Computed values

With SevenNet-l3i5 (machine-learned potential), we obtain for lead on the copper site (PbCu) in stannite Cu₂ZnSiTe₄ (1 out of 8) a substitution energy of 0.67 eV.
With r2SCAN+rVV10, we obtain for cobalt on the germanium site (CoGe) in α-GeSe (1 out of 16) a substitution energy of 0.78 eV.